Calculated properties

formula, symmetry, method, separation of the Weyl points nearest the Fermi level by r2SCAN [Å⁻¹]
HfMoC2, R3m, r²SCAN with spin-orbit coupling, 0.00